Calculated properties

* chd(ads) → cyclo[CH2CHCHCHCHCH](ads) + H(ads) on C6H6-precovered Mo(110) (1.7 C6H6 per nm²), 1.75 nm² cell, chd: 1,3-cyclohexadiene: rev-vdW-DF2 (remark: this method missed its lab check on clean surfaces' barriers; the clean surface's cell may differ in width) E_TS(covered) − E_TS(clean), both relative to the gas phase 0.17 eV
* hexagonal CdS, Pt_Cd defect, best-case growth conditions for incorporation, μ_Pt = -0.74 eV and μ_Cd = -1.28 eV with the elemental standard states as zero: r²SCAN+rVV10 with HSE06 band edges (remark: not checked against measurements) defect formation energy at the valence band maximum (q = +2) 1.62 eV, defect formation energy at the valence band maximum (q = +1) 1.61 eV, defect formation energy at the valence band maximum (q = 0) 2.49 eV, defect formation energy at the valence band maximum (q = -1) 4.22 eV, defect formation energy at the valence band maximum (q = -2) 6.47 eV, defect formation energy E^f for a mid-gap Fermi level 2.49 eV
* amorphous HfO2 with 6.7 F per nm², surface O atom (bonded to 3 Hf, and to Al of the adsorbate; 3.1 Å below the adsorbate-free surface's top heavy atom) beside intact adsorbed AlMe3, coverage 0.84 per nm²: r²SCAN ΔSCF on r²SCAN+rVV10 geometries (remark: its lab check passed, but had no case like this; one small patch, and a learned potential made the glass; the surface is metastable, as it has a lower form) BE(O 1s) relative to E_vac of the surface prior to adsorption (single-line experimental calibration) 536.55 eV, ΔBE(O 1s) vs. the substrate peak 0.91 eV, O 1s initial-state shift vs. the substrate line 0.71 eV, final-state component of the O 1s CLS (referenced to the substrate line) 0.20 eV
* Zr migration along the Ti-terminated Ir(111)/TiN(111) coincidence interface, near-coincidence 16:13 cell, rotated through 13.9°, TiN layer under 0.8% and 0.8% in-plane strain: r²SCAN (remark: this method missed its lab check; an idealized interface; metastable, as the host can rebuild around the defect) segregation energy, E_seg, with respect to the most stable bulk site in Ir (negative for attraction) 0.02 eV
* O_i near the a-HfO2/a-SiO2 interface, within amorphous HfO2, 3.4 Å off interface 2, attached to 2 O in charge state q = +2, to 4 Hf in charge state q = -2: HISS (remark: one site in one model; not converged with the cell's size; its depth differs with its charge; the same calculation in HSE06 missed its lab check) (+2/0) charge transition level above the VBM of amorphous HfO2 1.13 eV
* IrO2 (P42/mnm), In_Ir defect: r²SCAN (remark: not checked against measurements) dissolution energy of In with elemental bulk In and Ir as reference states -1.47 eV
* amorphous oxide with a metal composition of In:Ga:Zn = 1:1:2, O atom (neighbours Ga at 1.95 Å (which has 4 O), Zn at 2.05 Å (4 O), Ga at 2.14 Å (3 O), Ga at 2.19 Å (5 O); 2.92 Å from the defect) at an O vacancy (charge 0; the missing O was bonded to 2 Ga and 1 Zn; nearest metals Ga at 1.5 Å, Ga at 1.8 Å, Ga at 3.2 Å, Zn at 3.3 Å and Zn at 3.4 Å), 1 eV broadening applied, energy calibrant: measured ZnO peak: r²SCAN with half a core hole (remark: such values missed their lab check; a learned potential made the glass; includes a lasting rearrangement of the glass) O K-edge onset energy (σ = 0.25 Mb) 532.30 eV, absorption-weighted mean photon energy ⟨E⟩ at the O K edge from 528 to 548 eV 538.40 eV, oxygen K-edge absorption peak energy (1st of 4 peaks) 534.4 eV, O K-edge absorption peak energy (2nd of 4 peaks) 539.0 eV, O K-edge photoabsorption peak location (no. 3 of 4) 541.9 eV, O K-edge NEXAFS peak position (4th of 4) 544.3 eV
* HfO2 in the orthorhombic Pbcn structure with 12.5% Al on the cation sublattice and 3.12% charge-compensating vacancies on the O sublattice, polar-phase (001) in-plane lattice, ε_∥ = -2%, this phase in its lowest-energy epitaxial orientation, single quasirandom Hf28Al4O62 supercell: r²SCAN+rVV10 effective coordination of Al atoms 4.9, mean bond length of aluminum atoms 1.862 Å, effective coordination of Hf atoms 5.7, mean bond length of hafnium atoms 2.073 Å, effective coordination of O atoms 2.8, mean bond length of oxygen atoms 2.041 Å